## ordered CoNiGe₀.₅Si₁.₅ (space group Pm), under biaxial strain of -3% in the (001) plane
GGA-PBE results
D(E) averaged from about 0.2 eV below to about 0.2 eV above EF: 0.386 states/eV per atom
elastic strain energy: 21.74 meV/atom
average in-plane stress (tensile positive): -9.569 GPa

## As3Ga3N4Sb2 (space group P3m1)
rVV10 results
volume per atom: 18.2 Å3/atom

## HfW2CN2 (space group P3m1)
r2SCAN+rVV10 results
remark: doubtful: it includes the strain energy of another functional's geometry
heat of formation: -0.51 eV per atom

## TiSiO₄ (space group P3̄m1), at 6 GPa
rigid-ion Morse (force field) results
volume per atom: 19.0 Å3/atom

## Ca3Cu2O4Cl2 (space group I4/mmm)
LDA results
remark: doubtful
D(E) averaged from about 0.4 eV below to about 0.4 eV above EF: 0.138 states/eV per atom

## Ag3ClBr2 (space group P-3m1)
r²SCAN results
remark: without LO-TO splitting
highest Γ-point phonon frequency: 168 cm-1

## ordered PdSi₀.₂₅Ge₀.₇₅ (space group I4mm), [100] axis strained uniaxially by -0.8%
GGA-PBE results
D(E) averaged from about 0.2 eV below to about 0.2 eV above EF: 0.262 states/eV per atom
elastic strain energy: 0.591 meV/atom
tension-positive uniaxial stress: -1.491 GPa

## KNbS₃ (space group R3m), [0001] axis strained uniaxially by +0.75%
GGA-PBE results
volume per atom: 24.2 Å3/atom